| Crystal | Symmetry | Functional | Elastic constant C33 [GPa] | Elastic constant C44 [GPa] | Poisson's ratio (Hill average) | Longitudinal speed of sound in a polycrystal [km/s] | Transverse speed of sound in a polycrystal [km/s] | Elastic Debye temperature [K] |
|---|---|---|---|---|---|---|---|---|
| V5Pt4Ni | P4/mmm | PBEsol | 416.2 | 164.6 | 0.274 | 5.728 | 3.195 | 446.2 |
| RhCu3Ga3 | P63/m | PBEsol | 265.4 | 59.81 | 0.394 | 4.640 | 1.937 | 277.7 |